Computed values

We ran DFT (r2SCAN) on Ga₁₀N₈AsP [No. 21] and found that its density of states within about 0.4 eV of the Fermi energy is 0.050 states/eV per atom. We ran DFT-LDA on Ru₁₃Sn₃ [No. 221] and found that its density of states within about 0.4 eV of the Fermi energy is 1.688 states/eV per atom, its degree of spin polarisation around EF is -2.49 % and its maximum spin magnetic moment on a single atom is 1.094 Bohr magnetons.